First-principles data

When an ordered monolayer of the thiol C12H26S (R-SH → RS* + ½ H2, R = dodecyl) on clean Cu(100) (coverage 5.26 molecules nm⁻², 2 per surface cell) is calculated with rev-vdW-DF2 (remark: not checked against measurements; without the metal adatoms that real thiolates bind), the energy of reaction per attached molecule starting from the unfunctionalised substrate and the gas (negative if downhill) is -2.33 eV and the ΔE_rxn per unit area (vs uncoated surface + gas, negative if exothermic) is -12.2 eV/nm².